First-principles data

[harmonic transition-state theory on rev-vdW-DF2] reaction Al(CH3CH(CH2)CH3)3Cl* + Co(tmeda)Cl* → Co(CH3CH(CH2)CH3)(tmeda)Cl* + Al(CH3CH(CH2)CH3)2Cl* on Al/Co-terminated CoAl(110), tmeda: tetramethylethylenediamine (remark: this method missed its lab check on barriers; only an estimate, as no saddle converged): log10 of the forward reaction rate per site in s⁻¹ at unit coverages and 200 °C = -9.6, log10 of the forward reaction rate per site in s⁻¹ at unit coverages and 300 °C = -5.8, log10 of the forward reaction rate per site in s⁻¹ at unit coverages and 400 °C = -3.1
[r²SCAN ΔSCF] Ga-Zn-O in the amorphous phase (Ga:Zn at. ratio 1:1), O atom (neighbours Ga at 1.84 Å (which has 4 O), Ga at 1.90 Å (4 O), Ga at 1.91 Å (4 O); 2.87 Å from the defect) at an O vacancy holding one H (charge +1; as H on metal; the missing O was bonded to 1 Ga and 2 Zn; nearest metals Zn at 1.6 Å, Zn at 1.9 Å, Ga at 2.8 Å, Ga at 3.2 Å and Ga at 3.4 Å) (remark: not checked against measurements; a learned potential made the glass; includes a lasting rearrangement of the glass; without the cell's charged background, about 0.2 eV higher per unit of positive charge): O 1s chemical shift in binding energy, referenced to the average of all O sites in the defect-free film = 0.61 eV
[PBE0-D3(BJ) on r²SCAN+rVV10 geometries] glassy GeS₂, reaction Ge-S + NH3 → Ge-NH2 + H-S of one molecule with one Ge-S bond, scission of a representative 2.22 Å bond, with 4 S around the attacked germanium and 2 Ge subtending 100° at the leaving sulfur (remark: a learned potential made the glass; the highest of 2 saddles): calculated Eg(Γ) at the transition state = 2.69 eV
[r²SCAN+rVV10] initially bare cubic TaN(100), after replacing 1.3 N per nm² by 2 O each, cell area 0.77 nm² (remark: a rebuilt layer, which a real surface needn't reach; r2SCAN+rVV10's magnetism here may be an artefact; the starting surface has a lower form): ⟨q_Bader⟩, added O, CN_Ta = 2 = -1.20 e, r(O-Ta), average bond length for added O atoms bonded to 2 Ta = 1.910 angstrom
[PBEsol ΔSCF on r²SCAN+rVV10 geometries] hydroxylated (1̄11) face of monoclinic-phase ZrO₂ bearing 4.5 bridging OH groups per square nanometer, C atom (bonded to 3 H and C) of intact adsorbed RuCpEt(CO)2, 0.75 nm⁻² coverage (remark: not checked against measurements): core-level C 1s binding-energy shift (relative to C bonded to 3 H and C in gaseous RuCpEt(CO)2) = -0.34 eV
[transition-state theory on r²SCAN+rVV10] α-cristobalite SiO₂(101) with a single-silanol density of 4.9 nm⁻², reaction O-InMe2* + N2O → O-InMe(OMe)* + N2 (oxidant's insertion; following O-H* + InMe3 → O-InMe2* + CH4; the grafted In is bonded to one O and one OH of the surface), simulation cell of area 1.63 nm² (remark: not checked against measurements): decadic logarithm of the unimolecular rate constant (s⁻¹) for reaction of the adsorbed complex at 300 °C = -5.4, decadic logarithm of the unimolecular rate constant (s⁻¹) for reaction of the adsorbed complex at 400 °C = -2.8
[r²SCAN+rVV10] one Pb atom on a free-standing octahedral (1T) HfSe₂ monolayer missing one Se atom from the upper face and a nearest Se atom from the lower face, adsorption configuration, supercell of 46 atoms excluding the adatom (remark: the spin state depends on the k-mesh): highest occupied eigenvalue aligned to the electrostatic vacuum potential on the atom's side = -4.81 eV, lowest unoccupied level relative to vacuum on the atom side = -4.68 eV
[RPBE//rev-vdW-DF2] adsorbed Si₂H₆ on the silicon-terminated (101̄2) surface of TaSi₂ already bearing 3.9 N(CH₃)₂ per square nanometer, A = 1.53 nm² (remark: the same calculation in rev-vdW-DF2 missed its lab check on clean surfaces; an adsorbed state may be short-lived): ΔE_ads (negative for stable adsorption) = 0.22 eV
[HSE] wurtzite GaN [P63mc], As on N's site next to interstitial H, charge 0, spin 1/2, about Cs symmetry, nucleus: Ga with 1 H at 1.82 Å and 3 N at 1.96 to 1.97 Å, with the most spin (remark: this charge is never the stable one; the isotropic part lacks core polarization): A_iso(⁶⁹Ga) = 2355 MHz, Ga-69 dipolar hyperfine constant A_dip (A∥ = A_iso + 2A_dip) = 100 MHz
[RPBE//rev-vdW-DF2] reaction Co(iPr-amd)2(g) + 2/3 Si3H8(g) → CoSi2(s) + 2 CH3CH(CH3)NCCH2(g) + 2 CH3CN(g) + C2H4(g) + 17/3 H2(g), iPr-amd: N,N'-diisopropylacetamidinate (remark: this method missed its lab check, putting depositions too far uphill): electronic contribution to the reaction energy = 3.13 eV, ΔG at 200 °C with each gas at 1 bar = -4.19 eV, ΔG at 300 °C with each gas at 1 bar = -5.47 eV, ΔG at 400 °C with each gas at 1 bar = -6.76 eV
[harmonic transition-state theory on r²SCAN+rVV10//rev-vdW-DF2] the reaction Al(CH3CH(CH2)CH3)3* + ZrCl4* → Al(CH3CH(CH2)CH3)3Cl* + ZrCl3* on Al-terminated D023-ZrAl3(110) (remark: the same calculation in rev-vdW-DF2 missed its lab check on barriers; a reactant or product has no intact minimum): lg(k_rev/s⁻¹) at 300 °C, site-normalised, unit coverages = 3.6
[r²SCAN+rVV10] Ir(111) surface carrying 15.7 adsorbed hydrogen atoms per nm², with no termination before adsorption, cell area 0.76 nm²: ⟨q_Bader⟩, added H, CN_Ir = 1 = -0.04 e, r(H-Ir), average bond length for added H atoms bonded to 1 Ir = 1.584 angstrom
[r²SCAN molecular dynamics] rearranged form of amorphous HfO2 with F, then modified (added HF: 1.7 per nm²), recoil ejection of H2O from the surface, H₂O with 1 O-Hf bond to the surface given 1.717 eV of translational energy straight out along the normal, its O starting 0.58 Å under the highest atom, single run in a 1.19 nm² cell at 0 K (remark: may be off, as the trajectory didn't conserve energy well; a learned potential made the glass): local moment μ(H₂O) (within atomic spheres, t = 13.3 fs) = 0.00 μB, local moment μ(H₂O) (within atomic spheres, t = 28.3 fs) = 0.00 μB, local moment μ(H₂O) (within atomic spheres, t = 47.8 fs) = 0.00 μB, local moment μ(H₂O) (within atomic spheres, t = 71.8 fs) = 0.00 μB
[r²SCAN+rVV10] pristine bixbyite Y₂O₃(111) after O-to-S substitution at 6.2 sites per nm², cell area 1.94 nm² (remark: a rebuilt layer, which a real surface needn't reach): VBM of the upper half of the slab vs. vacuum = -6.62 eV, lowest unoccupied state in the upper half of the slab, referenced to the vacuum level = -3.78 eV
[optB86b-vdW on r²SCAN geometries] Ta2N [P-31m], In migration by the vacancy mechanism, on Ta's site, paired with a vacancy of Ta (remark: the same calculation in r2SCAN missed its lab check): Q at fixed vacancy concentration = 3.41 eV
[HISS] interstitial O near the a-HfO₂/a-In₃GaZn₂O₈ interface, 4.3 Å into the amorphous In3GaZn2O8 from interface 2, bonded to 1 In + 2 O at charge +2, bonded to 3 In + 1 Zn at charge -2, Fermi level at the VBM of amorphous In3GaZn2O8, against O2 molecules (remark: one site in one model; not checked against measurements): formation energy (q = 0) = 1.07 eV
[ωB97M-V//ωB97X-D3(BJ)] MoBr₄ + HCOOH → Mo(HCOO)Br₃ + HBr (gas-phase protonolysis): κ_Eck at 100 °C for the highest-lying TS = 1, κ_Eck at 200 °C for the highest-lying TS = 1, κ_Eck at 300 °C for the highest-lying TS = 1, κ_Eck at 400 °C for the highest-lying TS = 1
[G0W0@ωB97X-D3(BJ)//ωB97X-D3(BJ)] gaseous GaMe(SH), name: methyl(sulfanyl)gallium (remark: not checked against measurements): ionisation energy of occupied level 1, counted from the highest, degenerate levels grouped = 7.7 eV, ionisation energy of occupied level 2, counted from the highest, degenerate levels grouped = 9.8 eV, ionisation energy of occupied level 3, counted from the highest, degenerate levels grouped = 10.2 eV, ionisation energy of occupied level 4, counted from the highest, degenerate levels grouped = 10.8 eV, ionisation energy of occupied level 5, counted from the highest, degenerate levels grouped = 12.6 eV, ionisation energy of occupied level 6, counted from the highest, degenerate levels grouped = 13.1 eV
[RPBE//r²SCAN+rVV10] InF3(01-12), reaction In(SCH3)2* + F* + CH3SH(g) → In(SCH3)3* + HF(g) at a top In atom (originally bonded to 6 F), 1.17 nm² cell (remark: not checked against measurements; a state may be metastable): reaction energy for uptake of the ligand = 0.74 eV
[r²SCAN] cubic cadmium(II) telluride, zirconium-on-cadmium substitution, μ_tot(q = +2) = 0 μB, μ_tot(q = +1) = 1 μB (remark: such values missed their lab check): Franck–Condon energy EFC in final charge state +2, from the ground-state geometry of initial charge state +1 = 0.21 eV, Huang–Rhys factor for lattice relaxation after the charge-state change +1 → +2, evaluated in charge state +2 = 15, effective phonon energy ħΩ in charge state +2, along the +2/+1 configuration coordinate = 13 meV, Franck–Condon energy EFC in final charge state +1, from the ground-state geometry of initial charge state +2 = 0.22 eV, Huang–Rhys factor for lattice relaxation after the charge-state change +2 → +1, evaluated in charge state +1 = 15, effective phonon energy ħΩ in charge state +1, along the +2/+1 configuration coordinate = 14 meV
[r²SCAN] cobalt monosilicide [P2₁3, No. 198], self-supporting film (orientation (100), thickness 1.75 nm), 32 atomic layers, Co/Si termination on both surfaces, each cut 0.87 Å above the next Co/Si layer, ordered H adlayer on the top surface at 5.2 atoms/nm², T = 300 K, transport along the higher-conductance in-plane <100> direction, projected onto atomic spheres (remark: magnetic here, unlike the bulk, perhaps spuriously; functionals differ widely on its moments): fraction of the ballistic conductance carried by layer 18 from the top (Si) = 0.2 %, fraction of the ballistic conductance carried by layer 19 from the top (Si) = 0.2 %, fraction of the ballistic conductance carried by layer 20 from the top (Co) = 3.1 %, fraction of the ballistic conductance carried by layer 21 from the top (Co) = 4.7 %, fraction of the ballistic conductance carried by layer 22 from the top (Si) = 0.3 %, fraction of the ballistic conductance carried by layer 23 from the top (Si) = 0.3 %
[binary-encounter-Bethe (BEB) theory on G0W0 levels//ωB97X-D3(BJ)] gaseous TaCl(OMe), name: chloro(methoxo)tantalum (remark: not checked against measurements; a ground state's spin is unsure; spin-contaminated): total electron-impact ionization cross section at 8 eV = 0.202 Å², total electron-impact ionization cross section at 10 eV = 1.10 Å², total electron-impact ionization cross section at 12 eV = 1.94 Å², total electron-impact ionization cross section at 15 eV = 3.93 Å², total electron-impact ionization cross section at 20 eV = 6.99 Å², total electron-impact ionization cross section at 30 eV = 10.9 Å²
[LAK on r²SCAN geometries] AlN (P63mc) with Sn on 6.25% of the Al sites (3.0×10²¹ cm⁻³), periodic array of neutral dopants, at the undoped r2SCAN lattice, no spin-orbit coupling (remark: not checked against measurements): calculated average majority-spin in-gap impurity band energy relative to the VBM = 3.88 eV, calculated lower edge of the majority-spin in-gap impurity band relative to the VBM = 3.28 eV, calculated energy from the top of the valence band to the top of the majority-spin impurity band within the bandgap = 4.15 eV, in-gap impurity band filling (majority spin) = 100 %, degree of localisation on Sn of the majority-spin impurity band in the gap = 32 %, contribution of the atoms neighboring Sn to the majority-spin in-gap impurity band = 54 %
[r²SCAN with semicore states] amorphous In-Ga-Zn-O (In:Ga:Zn = 2:1:3), Ga atom (bonded to 5 O at 1.89 to 2.07 Å), undefected host, quenched structure no. 5 (remark: such values missed their lab check; a learned potential made the glass): ⁷¹Ga QCC (C_Q) = 11.4 MHz